r²SCAN run on hexagonal ordered LaCuSn0.5Si0.5 (P-6m2, #187) finished: calculated band gap with SOC = 0.00 eV
HSE06 run on monoclinic Sr3Al2Sb4 (C2/m, #12) finished: calculated band gap with SOC = 0.00 eV